Within r2SCAN, O at the Σ7(111) twist GB in fcc Cu (lowest-energy interstitial site, one solute atom per 1.16 nm²) (remark: this method missed its lab check) is found to have an E_seg relative to an interstitial site in bulk Cu (negative if bound) of -0.79 eV.